DFT results

Calculations on CHCCHCHC_ads on ruthenium (10-11) with rev-vdW-DF2 yield a shortest C–Ru bond length between adsorbate and surface of 2.02 Å, a maximum C–C bond distance in the adsorbate of 1.46 Å and a longest C-H bond length in the adsorbate of 1.10 Å.